According to r2SCAN with a full core hole, an O atom (neighbours In at 2.11 Å (which has 5 O), In at 2.13 Å (6 O), In at 2.16 Å (6 O), In at 2.44 Å (5 O)) in a-In2O3 (defect-free quenched configuration #4, spectral broadening 1 eV, measured ZnO peak used as the energy calibration standard) (remark: not checked against measurements; a learned potential made the glass) has an O K-edge absorption cross section at the 1st of 2 peaks of 1.36 Mb and a cross section at the 2nd of 2 maxima in the O K-edge NEXAFS of 0.71 Mb.
At the transition-state theory on optB88-vdW//r2SCAN+rVV10 (no better than guessing on published processes) level, the initial uptake of bis(ethylcyclopentadienyl)ruthenium after the inhibitor acetic acid (100 Pa; a full layer wherever it stays) on wurtzite CoO(0001) with 5.7 bridging OH per nm² (a model of cobalt's native oxide) versus methylated amorphous SiO2 (a model of SiOCH), with 2.8 Si-CH3 and 1.4 OH per nm² (precursor at 10 Pa) (remark: r2SCAN+rVV10 missed its lab check on sticking probabilities; first steps on ideal surfaces, not a film's selectivity; one patch of a glass that a learned potential made; the limits are for a further step that takes 1 s or no time; the slab may have a lower form; this approach missed its lab check on selectivity; this method nearly closes the oxide's gap; uptake on oxidised Co is rough) shows a lower limit of log10 of the uptake rate on oxidised Co over that on SiOCH at 150 °C of -13.2, a lower limit of log10 of the uptake rate on oxidised Co over that on SiOCH at 250 °C of -14.2, a lower limit of log10 of the uptake rate on oxidised Co over that on SiOCH at 350 °C of -14.8, an upper bound of the log10 uptake-rate ratio of oxidised Co to SiOCH at 150 °C of -1.8, an upper bound of the log10 uptake-rate ratio of oxidised Co to SiOCH at 250 °C of -2.5 and an upper bound of the log10 uptake-rate ratio of oxidised Co to SiOCH at 350 °C of -2.9.
According to HSE06 on r2SCAN+rVV10 geometries, wurtzite-structure AlN with 8.33% of its cation sites occupied by B ((0001) film, in-plane biaxial strain +1%, a single quasi-random Al44B4N48 configuration, best (lowest) unconstrained path found for reversing P in 48 f.u.) (remark: not checked against measurements) has a polarization switching barrier of 78.9 meV per formula unit.
At the harmonic transition-state theory on r2SCAN+rVV10//rev-vdW-DF2 level, SiH3SiH2SiH2* → SiH2SiH2* + SiH3* on Ni/Si-terminated NiSi(111) (remark: the same calculation in rev-vdW-DF2 missed its lab check on barriers) shows a log10(k_1/s⁻¹), forward step, T = 200 °C of 6.6, a log10(k_1/s⁻¹), forward step, T = 300 °C of 7.5, a log10(k_1/s⁻¹), forward step, T = 400 °C of 8.1 and a log10 of the backward rate constant in site⁻¹ s⁻¹ at 300 °C and unit coverages of -4.2.
At the RPBE//rev-vdW-DF2 level, SiH3Br* → SiH2Br* + H* on the Si-terminated C54-TiSi2(111) surface (remark: a pose with a barely broken bond is lower; the saddle is mainly another motion than the bond's breaking; the reactant is unbound in this method, so this means little) shows an activation energy from the adsorbed reactant of 0.33 eV.
According to r2SCAN-D4//ωB97X-D3(BJ), the vapor-phase conversion of RhCl(PF3)2 and CH3 into Rh(PF3)2 and CH3Cl by an abstraction mechanism (remark: the same calculation in ωB97M-V missed its lab check on transition metals' reaction enthalpies) has a ΔH_r(T = 298 K) of 37.7 kJ/mol.
At the hybrid DFT (HSE06) level, a Ga_Hf center in ordered Hf0.5Zr0.5O2 in Pc, #7 (M_tot = 1 μ_B at q = -2, M_tot = 0 μ_B at q = -3) (remark: one charge is never the lowest (negative U); the same atoms are lower as another defect) shows a trap level E_t − E_v (-2/-3) of 5.18 eV and a trap depth E_c − E_t (-2/-3) of 0.43 eV.
According to harmonic transition-state theory on optB88-vdW//rev-vdW-DF2, AlH2* → AlH* + H* on Rh(111) (remark: the same calculation in rev-vdW-DF2 missed its lab check on barriers; a bond is so stretched that an adsorbate may be little more than its pieces) has a log10(k_1/s⁻¹), forward step, T = 200 °C of 13.0, a log10(k_1/s⁻¹), forward step, T = 300 °C of 13.0 and a log10(k_1/s⁻¹), forward step, T = 400 °C of 13.1.
According to RPBE on rescaled r2SCAN geometries (VASP), Be on Ag's site at the intrinsic stacking fault on (111) in Ag in Fm-3m (relative to its site in the bulk) (remark: not checked against measurements) has a relative energy of the site with local hexagonal stacking at a distance of 1.2 Å from the middle of the fault of -0.002 eV and a site energy at 3.6 Å from the fault center (cubic stacking) of 0.007 eV.
According to RPBE on r2SCAN+rVV10 geometries, single Mo atom on freestanding graphene with an alternating N/O-substituted divacancy of 4 rim atoms (remark: the same calculation in r2SCAN+rVV10 missed its lab check; a lower state that displaces an atom of the sheet isn't counted) has an E_b at the lowest-energy site, relative to the free atom (positive = bound) of 3.44 eV and a relative energy of the deepest site (zero: adatom on pristine sheet) of -3.61 eV.
At the r2SCAN + Boltzmann transport level, fluorite AuAl2(110) with one adsorbed Cl atom per cell (153 Å² surface cell) (remark: this method missed its lab check on pure metals; the bare face reconstructs in this cell) shows a surface diffuseness 1 − p (0 = fully specular) of 0.384, a ⟨Δρ·d⟩ per surface, average over current directions, thick film of 6.82 μΩ cm nm, a resistivity size-effect coefficient per surface, Δρ × t, thick-film limit, transport along [1-10] of 5.10 μΩ cm nm, a resistivity size-effect coefficient per surface, Δρ × t, thick-film limit, transport along [001] of 8.48 μΩ cm nm, a σ_d (diffuse scattering, per defect) of 15.3 Å² and a Δ(ρt) relative to the clean surface, per defect per nm² of 2.71 μΩ cm nm.
At the r2SCAN+rVV10 level, the band of the bend of SiH bonded to two Si and Sn (the lower in wavenumber of 2 such; one mode per cell) at the reacting site after the step SiH4(g) → SiH3* + H* (at the two atoms of one dimer (bare Si and bare Sn)) on pristine Si(001)(2×1) (2.4 nm² per periodic cell) (remark: the product may have lower forms) shows an ω_harm of 573 cm^-1 and a harmonic vibrational frequency upon H-to-D isotopic substitution of 424 cm^-1.